Q: What does B3LYP-D4/C-PCM with no outer waters give for the aqueous [WO3(C6H5O)(OH)]²⁻ ion (distorted trigonal bipyramidal, singlet, ligand bound by 1 phenolic O; ligand, in any protonation state: phenolate)?
A: The highest harmonic vibrational frequency is 3754 1/cm.

Task: estimate the B3LYP-D4/C-PCM with no outer waters result for the water-solvated [SbBr(OH)2(H2O)] complex (seesaw, singlet).
Answer: highest harmonic vibrational frequency 3808 1/cm

Q: What does B3LYP-D4/C-PCM with no outer waters give for aqueous [Cr(C2H4NO2)2(H2O)2]⁺ (octahedral, quartet, ligand bound by 2 amine N and 2 carboxyl O; ligand, in any protonation state: glycinate)?
A: The highest harmonic vibrational frequency is 3804 1/cm.

Q: What does B3LYP-D4/C-PCM with no outer waters give for aqueous [Ga(NH2OH)3(H2O)3]³⁺ (octahedral, singlet, ligand bound by 3 O on N, protonated at amine N ×3; ligand, in any protonation state: hydroxylamine)?
A: The highest harmonic vibrational frequency is 3796 1/cm.